DFT results

r2SCAN predicts that the F-F pair (F$_{i}$–F$_{i}$) in diamond cubic elemental silicon (Fd-3m) (charge 0, C2h symmetry, local vibrational mode: the highest of 2 found about its light atoms) (remark: further local modes may be missing) has a mode KE fraction on one Si at 1.72 Å from defect F (higher of 2 values) of 0.23, a fraction of the mode's kinetic energy on the other of the two defect F atoms of 0.22, a kinetic energy fraction of the mode localized on the smaller contributor of the 2 Si neighbors at 1.72 Å from the defect F of 0.21, a mode kinetic energy fraction on one of the two defect F atoms of 0.20 and an angle between ⟨111⟩ and the displacement of the other of the two F atoms in the defect of 26 deg. rev-vdW-DF2//r2SCAN+rVV10 gives the reaction [C6H15O3Si]* + Ru(EtCp)(dmpd) → dmpd* + [C6H15O3Si]Ru(EtCp)* (Ru(EtCp)(dmpd) = (2,4-dimethylpentadienyl)(ethylcyclopentadienyl)ruthenium) at a full inhibitor layer of trimethoxy(propyl)silane (bound by Si(nPr)(OMe)3 → SiC6H15O3* + ½ H2; 1.9 per nm²) on clean Ru(0001) (1.57 nm² surface unit cell) (remark: not checked against measurements; from a constrained structure, not a true saddle) a transition-state energy relative to the separated reactants of 3.65 eV and an activation barrier from the adsorbed state of 4.28 eV. ωB97X-D3(BJ) predicts that gaseous MoOBr3⁺ (singlet, cation of: tribromooxomolybdenum) has a d(Mo–O) of 1.623 Å, a molybdenum–bromine distance (centre to ligand) of 2.302 Å, a Br–Mo–Br angle of 111 deg and a bond angle ∠(Br–Mo–O) of 108 deg. r2SCAN gives interstitial H near the interface of nitrided SiO2 on 4H-SiC(11-20) (6.8 Å into the 4H-SiC from interface 2, bonded to 1 C at charge +1, bonded to 4 Si at charge -1) (remark: one site in one model; a metastable level in HSE06; the same calculation in HSE06 missed its lab check) an E$_t$ − E$_v$ (+1/0), 4H-SiC of 1.93 eV and an E$_t$ − E$_v$ (0/-1), 4H-SiC of 0.84 eV. HSE06 (relaxed in HSE06) predicts that molecular O$_2$ at an interstitial site in a-In-Ga-O (In:Ga atomic ratio 1:2) (E$_C$ − E$_F$ = 0 eV, reference: O$_2$(g)) (remark: a learned potential made the glass; not checked against measurements, and a related check on crystals missed; without dispersion) has a σ(E$_f$) across void-adjacent sites for q = 0 of 0.34 eV, a σ(E$_f$) across void-adjacent sites for q = -1 of 0.23 eV and a σ(E$_f$) across void-adjacent sites for q = -2 of 0.31 eV. r2SCAN+rVV10 predicts that the P21/c monoclinic phase of Hf$_{0.5}$Zr$_{0.5}$O$_2$ with In dopants on 12.5% of cation sites and Nb co-dopants on 12.5% (fully relaxed, single Hf$_{12}$Zr$_{12}$In$_4$Nb$_4$O$_{64}$ SQS) has an effective coordination number of Nb of 6.4, an average bond length of Nb of 2.039 Å, an effective coordination number of O of 3.4 and an average bond length of O of 2.124 Å. ωB97M-V//ωB97X-D3(BJ) gives the gas-phase ion-pair formation e⁻ + InMe2(OH2) → InMe(OH2)⁺ + CH3⁻ + e⁻ (remark: not checked against measurements) a 0 K thermochemical threshold energy of 7.93 eV. rev-vdW-DF2 gives the reaction CH3CCH2N(CH3)CH3* → CH3CCHN(CH3)CH3* + H* on Al/Ni-terminated NiAl(110) (remark: not checked against measurements) a reaction energy for separately adsorbed reactants and products of -0.17 eV. r2SCAN + T-matrix and Boltzmann transport predicts that a substitutional La impurity at the Si site in beta-trisilicon tetranitride (q = -1, La relaxed into a vacancy–La_i-like complex, phonon–electron scattering omitted, n$_{def}$ = 1 × 10^20 cm^-3, directional avg.) (remark: this method missed its lab check on dopants that give free carriers; the defect's scattering is probably a little low; this method makes the pure crystal's conductivity far too high; a defect's relative effect may be much too large) has a relative reduction in κ$_{ph}$ (300 K) of 73 %. PBEsol gives the step along [001] on the (110) surface of Ta (Im-3m) (unreconstructed, one layer high, from the vicinal (210) surface with terraces 7.0 Å wide, for the Ta atom with 13 neighbours within 3.41 Å) a displacement u$_⊥$ from the bulk lattice site (normal to the vicinal plane, positive outwards) of -0.03 Å, an average change from bulk in the lengths of bonds to neighboring atoms of -0.9 % and an occupied d-band center relative to the Fermi level of -1.86 eV. r2SCAN+rVV10 gives the reaction Si(nPr)(OMe)3 → Si(nPr)(OMe)2* + OMe* (Si(nPr)(OMe)3 = trimethoxy(propyl)silane) on amorphous TiO2 with 4.1 OH per nm² (1.46 nm² cell) (remark: one patch of a glass that a learned potential made) a d$_{TS}$(Si–O) of the bond formed in the reaction of 1.70 Å, a d$_{TS}$(O–Ti) of the bond formed in the reaction of 1.93 Å, a d$_{TS}$(Si–O) of the bond cleaved in the reaction of 2.18 Å and a minimum possible magnitude of the transition state's imaginary frequency of 98 cm-1. rev-vdW-DF2 gives the reaction NH* + O* → OH* + N* on Mo/Si-terminated tetragonal MoSi2(110) a N-H bond length in the transition state (breaking bond) of 1.28 Å, a H···O distance in the TS geometry (bond making) of 1.31 Å, an imaginary frequency of the transition state (magnitude, rigid slab) of 1455 cm-1, a transition-state net Bader charge of the adsorbate of -2.75 e and a ΔZPE‡ (forward) of -0.11 eV.